| Compound | Symmetry | Case | Functional | Volume [Å³/atom] |
|---|---|---|---|---|
| Cu3HfS4 | P-43m | - | HSE06 | 23 |
| Ni4Pt | I4/m | -1.5% uniaxial strain along [110] | MEAM (force field) | 12 |